Compound; System; Theory; Remark; Result
amorphous SiO2 with 4.1 OH per nm²; "C atom (in a molecule with no bond to the surface; bonded to O and Co; one of 6 alike) of intact adsorbed dicobalt hexacarbonyl tert-butylacetylene, coverage 0.69 per nm²"; r2SCAN ΔSCF on r2SCAN+rVV10 geometries; "not checked against measurements; one small patch, and a learned potential made the glass; the surface is metastable, as it has a lower form"; initial-state part of the C 1s shift (relative to C bonded to O and Co in gaseous CCTBA, a mean over 6 such atoms) 0.02 eV
unpassivated silicon (100) in the p(2×2) tilted-dimer structure; C atom (bonded to 2 C and O) of intact adsorbed phenol, coverage 0.85 per nm²; r2SCAN ΔSCF on r2SCAN+rVV10 geometries; not checked against measurements; initial-state part of the C 1s shift (relative to C bonded to O and 2 C in gaseous phenol) 0.79 eV
amorphous HfO2 surface at a coverage of 6.7 OH per nm²; "C atom (bonded to H, 2 C and Hf; one of 5 alike) of intact adsorbed HfCp(NMe2)3, coverage 0.84 per nm²"; r2SCAN ΔSCF on r2SCAN+rVV10 geometries; "not checked against measurements; one small patch, and a learned potential made the glass; at best metastable, as a reacted form is lower; a bond of the surface opens"; initial-state part of the C 1s shift (relative to C bonded to H, 2 C and Hf in gaseous HfCp(NMe2)3) 0.09 eV
bare (111)-oriented iridium surface; "C atom (in C5H5Mg; bonded to H, 2 C and Mg; one of 5 alike) of reacted MgCp2 (split into C5H5Mg (on Ir) and C5H5 (on Ir)), coverage 0.98 per nm²"; r2SCAN ΔSCF on r2SCAN+rVV10 geometries; "not checked against measurements; other products may be lower"; initial-state part of the C 1s shift (relative to C bonded to H, 2 C and Mg in gaseous MgCp2, after adding the adsorbate-free surface's work function) 1.19 eV
AlN; Li dopant on an Al site paired with a C dopant on a N site, charge -1, atom: C with 3 Al at 1.93 Å and 1 Li at 2.49 Å, part of the defect; r2SCAN ΔSCF; such values missed their lab check; initial-state part of the C 1s shift (relative to C on N's site at charge -1) 3.11 eV
bare (111)-oriented copper surface; "C atom (bonded to 3 H and C; one of 2 alike) of intact adsorbed HNEt2, coverage 1.14 per nm²"; r2SCAN ΔSCF on r2SCAN+rVV10 geometries; not checked against measurements; initial-state part of the C 1s shift (relative to C bonded to 3 H and C in gaseous HNEt2, after adding the adsorbate-free surface's work function) 1.39 eV